Simulation summary

CN₂Zr₃ [C2/m] | PET-OMAD-S (machine-learned potential) | energy relative to the C2/m ordering with 44% unlike pairs 4.922 meV per atom
CNTi₂ [P4/mmm], ε_[100] = +0.8%, uniaxial | GFN1-xTB (tight binding) | lowest zone-centre optic mode frequency (negative when imaginary) 227.3 cm-1
MoS₈W₃ [P-6m2], ε_[1-100] = +0.5%, uniaxial | CHGNet 0.3.0+D3(BJ) (machine-learned potential) | lowest zone-centre optic mode frequency (negative when imaginary) 12.16 cm-1
InGaAlSb3 [P3m1], +2% uniaxial strain along [1-100] | PET-MAD-S 1.6+D3(BJ) (machine-learned potential) | ΔE vs. the undeformed cell 2.325 meV per atom | tension-positive uniaxial stress 1.284 GPa
As₃In₄P [Amm2] | GGA-PBEsol | bulk elastic modulus 58 GPa
FNSn₂ [Pmn2₁], ε_[100] = -3%, uniaxial | rev-vdW-DF2 | computed electronic band gap 0.2 eV
Al₆Co₂Pt [P4/mmm], at 4 GPa | GGA-PBE | cell volume per atom 15 Å³ per atom
CoTi [P-6m2] | GGA-PBEsol (remark: doubtful) | c-axis length 3.756 angstrom